| compound | space group | system | functional | remark | Al 2p XPS chemical shift vs. Al on the Zr site (q = -1) [eV] |
|---|---|---|---|---|---|
| monoclinic zirconia | P2₁/c | Al_{Zr}-Fᵢ pair, charge -2, on the O site with 3 Zr at 2.05 to 2.16 Å, atom: Al with 5 O at 1.83 to 2.14 Å, part of the defect | HSE06 ΔSCF on r²SCAN geometries | such values missed their lab check, which had only other elements | -0.17 |